Crystal; Symmetry; System; Functional; Result
ordered Mg0.25Cd0.25Zn0.5Se (0 1 0); #8; thickness t = 6.2 Å; r²SCAN; ionization energy 5.98 eV
CSi3; #115; -; HSE; calculated band gap 0.60 eV
Pd7Te; Fm-3m; Pt substituting for Pd (next to 10 Pd and 2 Te), 14.3% Pt; GGA-PBEsol; density of states within about 0.4 eV of the Fermi level 1.167 states/eV per atom
CaPt4P2; #136; neutral vacant Pt site, 28-atom simulation cell; r²SCAN; "mean outward shift of the defect site's first shell of neighbours -0.106 Å; largest shift of a host atom 0.459 Å"